Crystal & Symmetry & System & Theory & Remark & Result \\
\hline
CO-covered Rh(100) & - & 1.16 nm² surface supercell & RPBE//rev-vdW-DF2 & - & mean adsorption energy per adsorbate (negative if bound) (0.9 per nm²) -1.66 eV; mean adsorption energy per adsorbate (negative if bound) (3.4 per nm²) -1.64 eV; mean adsorption energy per adsorbate (negative if bound) (5.2 per nm²) -1.62 eV; mean adsorption energy per adsorbate (negative if bound) (6.9 per nm²) -1.59 eV; mean adsorption energy per adsorbate (negative if bound) (8.6 per nm²) -1.50 eV; mean adsorption energy per adsorbate (negative if bound) (10.3 per nm²) -1.44 eV \\
the aqueous conversion of [TiO(C3H4O3)(OH)2]²⁻ (distorted trigonal bipyramidal, singlet, ligand bound by 1 alcohol O and 1 carboxyl O) to [Ti(C3H4O3)(OH)4]²⁻ (octahedral, singlet, ligand bound by 1 alcohol O and 1 carboxyl O) & - & balanced by liquid water; ligand, in any protonation state: L-lactate & ωB97M-V/SMD//B3LYP-D4 with no outer waters & not checked against measurements & standard Gibbs energy change at 25 °C 13.1 kJ/mol \\
rutile SnO$_{2}$ & P4$_{2}$/mnm & point defect Mo$_\text{Sn}$, charge 0, spin 1, about C2h symmetry, nucleus: Sn with 6 O at 2.06 to 2.09 Å, 3.72 Å from the atom with the most spin, mean of 4 alike & HSE06 & - & net spin on the atom (in its Voronoi cell) 0.005 electrons; net s spin on the atom (in its PAW sphere) 0.004 electrons; net p spin on the atom (in its PAW sphere) 0.003 electrons; net d spin on the atom (in its PAW sphere) 0.001 electrons \\
adsorbed cyclo[CH$_{2}$CH$_{2}$CHCHCHCHCHCH] on η2-phase CuAl(001) with Al/Cu termination (lattice axes ordered b < c < a) & - & - & rev-vdW-DF2 & this method missed its lab check & adsorption energy (negative if bound) -2.67 eV; formation energy (against CH4(g) and H2(g)) 7.38 eV \\
α-cristobalite SiO2(101) with 4.9 F per nm², then modified (O replaced by 2 F: 3.7 per nm²) & - & recoil ejection of SiF3 from the surface, kick along the outward normal to the group SiF3 as a whole, which has 1 Si-O bond to the surface and whose Si lies 1.02 Å below the highest atom, 1.63 nm² cell at 0 K, one trajectory after a recoil of 10.96 eV, the departing fragment being the kicked atoms with any ligands that hung on them, less any that have broken away & r2SCAN molecular dynamics & - & rise of the departing fragment (at 192.45 fs) 3.51 Å; rise of the departing fragment (at 240.45 fs) 4.01 Å \\
Si dangling bond (backed by three C) with added O near the interface of nitrided SiO2 on the polar faces of 4H-SiC & - & 0.7 Å from interface 1 into the 4H-SiC, Si-face (0001) 4H-SiC in contact with nitrided SiO$_{2}$ & TASK & one site in one model; shallow levels aren't counted; a lower structure may be missing; the passivant also bonds to other atoms & stable charge across the gap of 4H-SiC -1 e \\
GaN & - & Sc$_\text{Ga}$-N$_\text{i}$ pair, charge +2, spin 1/2, about Cs symmetry, nucleus: Ga with 4 N at 1.92 to 1.97 Å, 4.68 Å from the atom with the most spin, mean of 2 alike & DD-PBE0 on HSE06 geometries & the sign means little, as η is near 1 & quadrupole coupling eQVzz/h of ⁶⁹Ga -10.0 MHz \\
MoP & P-6m2 & point defect Rh$_\text{Mo}$ & r2SCAN & - & Bader charge of Rh -0.06 e; magnetic moment of Rh 0.22 μB; relaxation volume 0.1 Å³; shortest Rh-P distance 2.47 Å; shortest Rh-Mo distance 3.15 Å \\
hydroxylated m-ZrO$_{2}$(-111) at a bridging OH coverage of 4.5 nm⁻² & - & surface Zr atom (bonded to 7 O, and to O of the adsorbate; 1.7 Å below the adsorbate-free surface's top heavy atom) beside intact adsorbed Si(nPr)(OMe)3, surface concentration Γ = 0.75 nm⁻² & r2SCAN ΔSCF on r2SCAN+rVV10 geometries & its lab check passed, but had no case like this; its calibration, in a metal, may not carry over; a bond of the surface opens; less sure for a transition metal in a compound & core-level Zr 3d5/2 binding energy (from the vacuum level of the adsorbate-free surface, calibrated to one measured line) 186.43 eV \\
B- and P-doped silica glass with B:P:Si = 3:2:14 (simulated as Si$_{28}$B$_{6}$P$_{4}$O$_{75}$) & - & reaction P-O + HBr → P-Br + H-O of one molecule with one P-O bond, r(P–O) = 1.56 Å, θ(P–O–B) = 110°, one bond selected for low E$_{TS}$, attacked P CN = 4 (O), leaving O CN = 1 (B) + 1 (P) & r2SCAN+rVV10 & this method missed its lab check on reaction energies; the glass is a bond-switching model; other bonds change too; includes a lasting rearrangement of the glass & free energy of reaction (each gas at 1 bar, 25 °C) 1.12 eV; free energy of reaction (each gas at 1 bar, 400 °C) 1.70 eV; free energy of reaction (each gas at 1 bar, 900 °C) 2.43 eV \\
amorphous In-Zn mixed oxide with a molar In-to-Zn ratio of 2:1 & - & In atom (bonded to 5 O at 2.04 to 2.22 Å), pristine structure from quench run 6 & r2SCAN with semicore states & such values missed their lab check, which had only other elements; a learned potential made the glass; the sign means little, as η is near 1 & quadrupole coupling C_Q of ¹¹⁵In -119 MHz \\
gaseous BMe2(hfac) & - & name: (hexafluoroacetylacetonato)dimethylborane & ωB97M-V//ωB97X-D3(BJ) & - & C 2p share of the orbital emptied by vertical ionization 55 %; O 2p share of the orbital emptied by vertical ionization 31 %; B 2p share of the orbital emptied by vertical ionization 5 %; root-mean-square radius of the orbital emptied by vertical ionization 2.0 Å \\